Computed values

At the PBE+D3(BJ) level, Pt2SSe3 (space group P3m1) shows a DOS within ~0.2 eV of EF of 0.215 states/eV per atom.

According to rSCAN, CdSn2Te3 (space group P-3m1, no. 164) (remark: doubtful) has a DOS within ~0.2 eV of EF of 0.059 states/eV per atom.

At the PBEsol level, NiAs-type molybdenum mononitride (space group P63/mmc, no. 194) (+1.6% biaxial strain in (11-20), no Poisson relaxation) shows a DOS within ~0.2 eV of EF of 0.492 states/eV per atom, a mean carrier speed at the Fermi energy of 6.704 10⁵ m/s and an average of the two in-plane principal stresses (tension taken as positive) of 14.21 GPa.

At the PBE+D3(BJ) level, S2Se2VW (space group P-6m2, no. 187) (lattice fixed to that of WMoS2Se2) shows a DOS within ~0.2 eV of EF of 0.227 states/eV per atom, a spin polarisation of the electronic states near the Fermi level of -5.88 % and a maximum site-projected spin moment of 0.809 μ_B.